| crystal | symmetry | system | method | result |
|---|---|---|---|---|
| Hf-Ga compound Hf2Ga | I4/mmm | with the lattice vectors of Ti2Ga | r²SCAN | resistivity times mean free path, ρλ (in the basal plane) 9.279 10⁻¹⁶ Ω m²; resistivity times mean free path, ρλ (along c) 32.85 10⁻¹⁶ Ω m² |
| La-Pt-Al compound LaPtAl3 | I4mm | - | GGA-PBEsol | resistivity times mean free path, ρλ (in the basal plane) 14.22 10⁻¹⁶ Ω m²; resistivity times mean free path, ρλ (along c) 16.66 10⁻¹⁶ Ω m²; Poisson's ratio (Hill average) 0.296; longitudinal speed of sound in a polycrystal 4.831 km/s; transverse speed of sound in a polycrystal 2.601 km/s; elastic Debye temperature 318.3 K |
| Zr-Au-Al compound Zr2AuAl3 | R-3m | - | GGA-PBEsol | resistivity times mean free path, ρλ (in the basal plane) 21.52 10⁻¹⁶ Ω m²; resistivity times mean free path, ρλ (along c) 19.11 10⁻¹⁶ Ω m²; Poisson's ratio (Hill average) 0.235; longitudinal speed of sound in a polycrystal 5.832 km/s; transverse speed of sound in a polycrystal 3.431 km/s; elastic Debye temperature 437.2 K |
| CaPtAl2 | R3m | - | r²SCAN | resistivity times mean free path, ρλ (in the basal plane) 13.15 10⁻¹⁶ Ω m²; resistivity times mean free path, ρλ (along c) 15.12 10⁻¹⁶ Ω m² |
| cadmium zirconium nitride CdZr2N | R-3m | - | r²SCAN | resistivity times mean free path, ρλ (in the basal plane) 14.08 10⁻¹⁶ Ω m²; resistivity times mean free path, ρλ (along c) 22.59 10⁻¹⁶ Ω m² |
| Ta-Zn-Al compound TaZnAl2 | I-4m2 | with the lattice vectors of WZnAl2 | r²SCAN | resistivity times mean free path, ρλ (in the basal plane) 15.58 10⁻¹⁶ Ω m²; resistivity times mean free path, ρλ (along c) 13.57 10⁻¹⁶ Ω m² |
| LaTiSiGe2 | I-4m2 | - | GGA-PBEsol | resistivity times mean free path, ρλ (in the basal plane) 15.79 10⁻¹⁶ Ω m²; resistivity times mean free path, ρλ (along c) 23.51 10⁻¹⁶ Ω m²; Poisson's ratio (Hill average) 0.278; longitudinal speed of sound in a polycrystal 5.006 km/s; transverse speed of sound in a polycrystal 2.777 km/s; elastic Debye temperature 343.3 K |
| TaRu2Sb | P4/mmm | on the lattice of HfRu2Sb | GGA-PBEsol | resistivity times mean free path, ρλ (in the basal plane) 13.12 10⁻¹⁶ Ω m²; resistivity times mean free path, ρλ (along c) 4.671 10⁻¹⁶ Ω m² |
| Y-Ag-Zn compound Y4AgZn | P4/mmm | - | GGA-PBEsol | resistivity times mean free path, ρλ (in the basal plane) 12.49 10⁻¹⁶ Ω m²; resistivity times mean free path, ρλ (along c) 51.75 10⁻¹⁶ Ω m²; Poisson's ratio (Hill average) 0.276; longitudinal speed of sound in a polycrystal 4.040 km/s; transverse speed of sound in a polycrystal 2.248 km/s; elastic Debye temperature 253.1 K |
| TaRu2Si | P4/mmm | - | r²SCAN | resistivity times mean free path, ρλ (in the basal plane) 7.068 10⁻¹⁶ Ω m²; resistivity times mean free path, ρλ (along c) 17.27 10⁻¹⁶ Ω m² |
| Sr-Ni-Cu compound SrNi2Cu3 | P6/mmm | with the lattice vectors of SrNi2Zn3 | GGA-PBEsol | resistivity times mean free path, ρλ (in the basal plane) 14.05 10⁻¹⁶ Ω m²; resistivity times mean free path, ρλ (along c) 14.07 10⁻¹⁶ Ω m² |
| AgCu | R-3m | - | r²SCAN | resistivity times mean free path, ρλ (in the basal plane) 7.623 10⁻¹⁶ Ω m²; resistivity times mean free path, ρλ (along c) 8.133 10⁻¹⁶ Ω m² |
| Zr-Ti-Ga compound Zr4TiGa | P4/mmm | - | GGA-PBEsol | resistivity times mean free path, ρλ (in the basal plane) 7.992 10⁻¹⁶ Ω m²; resistivity times mean free path, ρλ (along c) 23.46 10⁻¹⁶ Ω m²; Poisson's ratio (Hill average) 0.354; longitudinal speed of sound in a polycrystal 4.768 km/s; transverse speed of sound in a polycrystal 2.264 km/s; elastic Debye temperature 279.1 K |
| barium copper silicide BaCu2Si | R-3m | - | r²SCAN | resistivity times mean free path, ρλ (in the basal plane) 13.63 10⁻¹⁶ Ω m²; resistivity times mean free path, ρλ (along c) 35.30 10⁻¹⁶ Ω m² |
| iridium (Ir) | - | uniaxial strain ε = -0.75% along [111] | DFT-LDA | resistivity times mean free path, ρλ (in the basal plane) 3.641 10⁻¹⁶ Ω m²; resistivity times mean free path, ρλ (along c) 3.742 10⁻¹⁶ Ω m²; energy relative to the unstrained cell 1.698 meV/atom; uniaxial stress, positive in tension -5.120 GPa |
| Mg-Zr-Au compound MgZr2Au | P4mm | with the lattice vectors of MgZr2Rh | r²SCAN | resistivity times mean free path, ρλ (in the basal plane) 18.64 10⁻¹⁶ Ω m²; resistivity times mean free path, ρλ (along c) 22.16 10⁻¹⁶ Ω m² |
| Ir-Cu-Al compound Ir2CuAl | P4mm | - | r²SCAN | resistivity times mean free path, ρλ (in the basal plane) 6.526 10⁻¹⁶ Ω m²; resistivity times mean free path, ρλ (along c) 40.67 10⁻¹⁶ Ω m² |
| Rh-Pt compound RhPt | R-3m | - | DFT-LDA | resistivity times mean free path, ρλ (in the basal plane) 3.471 10⁻¹⁶ Ω m²; resistivity times mean free path, ρλ (along c) 3.335 10⁻¹⁶ Ω m² |
| Pd-Cu compound PdCu | R-3m | with the lattice vectors of PdAg | GGA-PBEsol | resistivity times mean free path, ρλ (in the basal plane) 7.522 10⁻¹⁶ Ω m²; resistivity times mean free path, ρλ (along c) 12.19 10⁻¹⁶ Ω m² |
| Ta-W-Cu compound Ta2W2Cu | I4/mmm | - | GGA-PBEsol | resistivity times mean free path, ρλ (in the basal plane) 11.20 10⁻¹⁶ Ω m²; resistivity times mean free path, ρλ (along c) 17.24 10⁻¹⁶ Ω m²; Poisson's ratio (Hill average) 0.342; longitudinal speed of sound in a polycrystal 4.630 km/s; transverse speed of sound in a polycrystal 2.267 km/s; elastic Debye temperature 303.0 K |
| Hf-Ag-Cu compound HfAgCu | I4mm | - | r²SCAN | resistivity times mean free path, ρλ (in the basal plane) 15.49 10⁻¹⁶ Ω m²; resistivity times mean free path, ρλ (along c) 44.70 10⁻¹⁶ Ω m² |
| hafnium gallium silicide Hf4GaSi | I422 | - | GGA-PBEsol | resistivity times mean free path, ρλ (in the basal plane) 18.61 10⁻¹⁶ Ω m²; resistivity times mean free path, ρλ (along c) 9.579 10⁻¹⁶ Ω m²; Poisson's ratio (Hill average) 0.237; longitudinal speed of sound in a polycrystal 4.589 km/s; transverse speed of sound in a polycrystal 2.695 km/s; elastic Debye temperature 335.4 K |
| Ba-Pt-Cu compound BaPtCu | P-6m2 | with the lattice vectors of BaPtZn | r²SCAN | resistivity times mean free path, ρλ (in the basal plane) 15.65 10⁻¹⁶ Ω m²; resistivity times mean free path, ρλ (along c) 58.53 10⁻¹⁶ Ω m² |
| Nb-Ru-Cu compound NbRuCu | I4mm | - | r²SCAN | resistivity times mean free path, ρλ (in the basal plane) 23.95 10⁻¹⁶ Ω m²; resistivity times mean free path, ρλ (along c) 20.94 10⁻¹⁶ Ω m² |
| La-Y-Sn compound LaYSn2 | P4/mmm | with the lattice vectors of LaYAl2 | r²SCAN | resistivity times mean free path, ρλ (in the basal plane) 11.49 10⁻¹⁶ Ω m²; resistivity times mean free path, ρλ (along c) 12.71 10⁻¹⁶ Ω m² |
| yttrium nitride Y2N | R-3m | - | r²SCAN | resistivity times mean free path, ρλ (in the basal plane) 12.41 10⁻¹⁶ Ω m²; resistivity times mean free path, ρλ (along c) 43.02 10⁻¹⁶ Ω m² |
| Hf3CN2 | I4/mmm | - | GGA-PBEsol | resistivity times mean free path, ρλ (in the basal plane) 8.443 10⁻¹⁶ Ω m²; resistivity times mean free path, ρλ (along c) 16.93 10⁻¹⁶ Ω m²; Poisson's ratio (Hill average) 0.217; longitudinal speed of sound in a polycrystal 6.201 km/s; transverse speed of sound in a polycrystal 3.728 km/s; elastic Debye temperature 540.9 K |
| La-Zn-Au-Ag compound LaZnAuAg | R3m | - | r²SCAN | resistivity times mean free path, ρλ (in the basal plane) 9.566 10⁻¹⁶ Ω m²; resistivity times mean free path, ρλ (along c) 25.23 10⁻¹⁶ Ω m² |
| Sc2AsSe | P4/mmm | - | r²SCAN | resistivity times mean free path, ρλ (in the basal plane) 15.64 10⁻¹⁶ Ω m²; resistivity times mean free path, ρλ (along c) 15.65 10⁻¹⁶ Ω m² |
| VAgZn2 | P4/mmm | - | r2SCAN+D3(BJ)-ATM | resistivity times mean free path, ρλ (in the basal plane) 11.44 10⁻¹⁶ Ω m²; resistivity times mean free path, ρλ (along c) 14.58 10⁻¹⁶ Ω m² |
| Mg-Ni-In compound MgNi2In | P4/mmm | - | SOGGA | resistivity times mean free path, ρλ (in the basal plane) 8.206 10⁻¹⁶ Ω m²; resistivity times mean free path, ρλ (along c) 7.787 10⁻¹⁶ Ω m² |
| Ti2VC3 | P-3m1 | - | GGA-PBEsol | resistivity times mean free path, ρλ (in the basal plane) 13.68 10⁻¹⁶ Ω m²; resistivity times mean free path, ρλ (along c) 11.04 10⁻¹⁶ Ω m²; Poisson's ratio (Hill average) 0.207; longitudinal speed of sound in a polycrystal 10.31 km/s; transverse speed of sound in a polycrystal 6.269 km/s; elastic Debye temperature 974.7 K |